When tetragonal P42/nmc Hf0.5Zr0.5O2 with Bi substituting 12.5% of the cation sites and charge-compensating vacancies on 3.12% of the O sites (stress-free, one quasi-random Hf14Zr14Bi4O62 cell) is calculated with r2SCAN (remark: the same calculation in r2SCAN+rVV10 missed its lab check; the tetragonal cell is distorted, and is tetragonal only on average), the mean static dielectric constant at fixed strain is 37.0, the smallest principal component of the clamped static dielectric tensor is 23.4, the ε_2^S (static, ε_1^S ≤ ε_2^S ≤ ε_3^S, principal values) is 38.8 and the largest principal static ε_r at constant strain is 48.8.
We ran PBEsol on polar orthorhombic (Pca21) HfO2 with Sc on 6.25% of the cation sites and Ta on 6.25% of the cation sites (stress-free, one quasi-random Hf28Sc2Ta2O64 cell) and found that its mean static dielectric constant at fixed strain is 22.9, its clamped static relative permittivity along a (long axis) is 20.5, its static dielectric constant along b at fixed strain is 25.4 and its static dielectric constant parallel to the polarization axis c at constant strain is 22.8.
We ran r2SCAN on tetragonal P42/nmc ZrO2 with Ba substituting 6.25% of the cation sites and charge-compensating vacancies on 3.12% of the O sites (clamped to the polar phase's (111) plane at -2% biaxial strain, in its own lowest orientation, one quasi-random Zr30Ba2O62 cell) (remark: the same calculation in r2SCAN+rVV10 missed its lab check; the tetragonal cell is distorted, and is tetragonal only on average) and found that its mean static dielectric constant at fixed strain is 31.2, its out-of-plane static dielectric constant (constant strain, fourfold axis ~55° from the surface normal) is 32.2, its smallest principal component of the clamped static dielectric tensor is 23.1, its ε_2^S (static, ε_1^S ≤ ε_2^S ≤ ε_3^S, principal values) is 33.6 and its largest principal static ε_r at constant strain is 36.9.
When oxygen-deficient, lanthanum-doped ZrO2 in the tetragonal P42/nmc structure (compensating vacancies on 1.56% of O sites, dopants on 6.25% of cation sites and filling one by one the adjacent cation layers stacked along b of the polar cell) (stress-free, Zr30La2O63 cell) is calculated with LDA (remark: the same calculation in r2SCAN+rVV10 missed its lab check; the tetragonal cell is distorted, and is tetragonal only on average), the mean static dielectric constant at fixed strain is 35.5, the smallest principal component of the clamped static dielectric tensor is 29.4, the ε_2^S (static, ε_1^S ≤ ε_2^S ≤ ε_3^S, principal values) is 31.6 and the largest principal static ε_r at constant strain is 45.5.
When polar Pca2₁ ZrO2 containing Lu on 12.5% of cation sites together with compensating O-site vacancies on 3.12% of O sites (stress-free, one quasi-random Zr28Lu4O62 cell) is calculated with LDA (remark: the polar phase is strongly distorted; the atoms moved further after the cell was relaxed, which leaves some stress), the mean static dielectric constant at fixed strain is 36.0, the clamped static relative permittivity along a (long axis) is 22.1, the static dielectric constant along b at fixed strain is 27.7 and the static dielectric constant parallel to the polarization axis c at constant strain is 58.0.
We ran PBEsol on the perovskite compound SrTiO3 ((110) film clamped to the lattice of SrIrO3, space group Cc, pseudocubic axes a ≤ b, single domain at 0 K and fixed strain) (remark: the same calculation in r2SCAN+rVV10 missed its lab check; a very soft mode makes the permittivity uncertain normal to the film; the cell is polar, so this may be a frozen ferroelectric's response; omits the quantum motion that keeps real SrTiO3 non-polar) and found that its mean zero-frequency dielectric permittivity ε(0) is 229, its total (electronic + ionic) out-of-plane dielectric constant is 229, its static dielectric constant along a is 292, its total (electronic + ionic) dielectric constant along b is 293 and its static dielectric constant along c is 103.
We ran PBEsol on monoclinic (P21/c) Hf0.5Zr0.5O2 with Be on 3.12% of the cation sites and compensating vacancies on 1.56% of the O sites (clamped to the polar phase's (001) plane at 0% biaxial strain, in its own lowest orientation, one quasi-random Zr16Hf15BeO63 cell) (remark: not checked against measurements) and found that its mean static dielectric constant at fixed strain is 19.1, its ε_⊥ at constant strain (long axis ∥ film normal, twofold axis in the film plane) is 16.0, its orientationally averaged ε_∞ is 5.07, its smallest principal component of the clamped static dielectric tensor is 15.7, its ε_2^S (static, ε_1^S ≤ ε_2^S ≤ ε_3^S, principal values) is 20.7 and its largest principal static ε_r at constant strain is 20.9.
We ran LDA on polar Pca2₁ Hf0.5Zr0.5O2 containing Al on 6.25% of cation sites together with compensating O-site vacancies on 1.56% of O sites ((001) film at -3% biaxial strain, one quasi-random Hf15Zr15Al2O63 cell) (remark: not checked against measurements) and found that its mean static dielectric constant at fixed strain is 22.9, its out-of-plane static dielectric constant at fixed strain is 27.3, its orientationally averaged ε_∞ is 5.25, its clamped static relative permittivity along a (long axis) is 18.7, its static dielectric constant along b at fixed strain is 22.5 and its static dielectric constant parallel to the polarization axis c at constant strain is 27.3.
We ran LDA on monoclinic HfO2, space group P21/c, doped with calcium (9.38% of cation sites) and containing 4.69% compensating oxygen vacancies (stress-free, one quasi-random Hf29Ca3O61 cell) and found that its mean static dielectric constant at fixed strain is 16.6, its smallest principal component of the clamped static dielectric tensor is 14.6, its ε_2^S (static, ε_1^S ≤ ε_2^S ≤ ε_3^S, principal values) is 17.0 and its largest principal static ε_r at constant strain is 18.1.
When monoclinic (P21/c) HfO2 with Sc on 6.25% of the cation sites, compensating vacancies on 1.56% of the O sites and uncompensated vacancies on 1.56% of the O sites (stress-free, one quasi-random Hf30Sc2O62 cell) is calculated with LDA (remark: not checked against measurements), the mean static dielectric constant at fixed strain is 17.5, the orientationally averaged ε_∞ is 5.17, the smallest principal component of the clamped static dielectric tensor is 14.6, the ε_2^S (static, ε_1^S ≤ ε_2^S ≤ ε_3^S, principal values) is 18.1 and the largest principal static ε_r at constant strain is 19.8.
When polar orthorhombic (Pca21) Hf0.5Zr0.5O2 with Er on 6.25% of the cation sites and compensating vacancies on 1.56% of the O sites ((111) film at +2% biaxial strain, one quasi-random Hf15Zr15Er2O63 cell) is calculated with PBEsol (remark: not checked against measurements), the mean static dielectric constant at fixed strain is 27.7, the out-of-plane static dielectric constant at fixed strain is 26.1, the orientationally averaged ε_∞ is 5.24, the clamped static relative permittivity along a (long axis) is 22.5, the static dielectric constant along b at fixed strain is 29.3 and the static dielectric constant parallel to the polarization axis c at constant strain is 31.3.
When Al/Cl co-substituted rutile TiO2 (1 Ti-site Al and 1 O-site Cl per 16 f.u.) (lowest arrangement found, stress-free, space group Cm, the ideal rutile cell's axes a ≤ b, single domain at 0 K and fixed strain) is calculated with r²SCAN+rVV10 with PBEsol's Born charges and ε∞ (remark: this method missed its lab check; the rutile cell can't hold a distortion that may lower it; a very soft mode makes the permittivity uncertain along one axis; the cell is polar, so this may be a frozen ferroelectric's response; undoped rutile TiO2 comes out much too soft), the mean zero-frequency dielectric permittivity ε(0) is 247, the static dielectric constant along a is 96.8, the total (electronic + ionic) dielectric constant along b is 96.8 and the static dielectric constant along c is 550.
When polar Pca2₁ ZrO2 containing Pb on 3.12% of cation sites together with compensating O-site vacancies on 1.56% of O sites (stress-free, one quasi-random Zr31PbO63 cell) is calculated with PBEsol, the mean static dielectric constant at fixed strain is 26.9, the clamped static relative permittivity along a (long axis) is 23.3, the static dielectric constant along b at fixed strain is 28.5 and the static dielectric constant parallel to the polarization axis c at constant strain is 28.8.
We ran LDA on tetragonal (P42/nmc) ZrO2:Al,F with Al at a cation-site fraction of 3.12% and F at an anion-site fraction of 1.56% (stress-free, one quasi-random Zr31AlO63F cell) (remark: the same calculation in r2SCAN+rVV10 missed its lab check) and found that its mean static dielectric constant at fixed strain is 37.5, its smallest principal component of the clamped static dielectric tensor is 21.5, its ε_2^S (static, ε_1^S ≤ ε_2^S ≤ ε_3^S, principal values) is 44.9 and its largest principal static ε_r at constant strain is 46.0.
We ran r²SCAN+rVV10 on monoclinic (P21/c) Hf0.5Zr0.5O2 where La and Al occupy 3.12% and 3.12% of the cation sites and compensating vacancies occupy 1.56% of the O sites (stress-free, one quasi-random Hf15Zr15LaAlO63 cell) and found that its mean static dielectric constant at fixed strain is 19.1, its smallest principal component of the clamped static dielectric tensor is 16.1, its ε_2^S (static, ε_1^S ≤ ε_2^S ≤ ε_3^S, principal values) is 20.2 and its largest principal static ε_r at constant strain is 21.0.
We ran LDA on Al/Ta co-substituted rutile TiO2 (1 Al and 1 Ta per 8 f.u., each replacing one Ti) (lowest arrangement found, (001) film at -2% biaxial strain, space group Cm, the ideal rutile cell's axes a ≤ b, single domain at 0 K and fixed strain) (remark: the same calculation in r2SCAN+rVV10 missed its lab check; the cell is polar, so this may be a frozen ferroelectric's response; undoped rutile TiO2 comes out much too soft) and found that its mean zero-frequency dielectric permittivity ε(0) is 109, its total (electronic + ionic) out-of-plane dielectric constant is 84.7, its static dielectric constant along a is 122, its total (electronic + ionic) dielectric constant along b is 122 and its static dielectric constant along c is 84.7.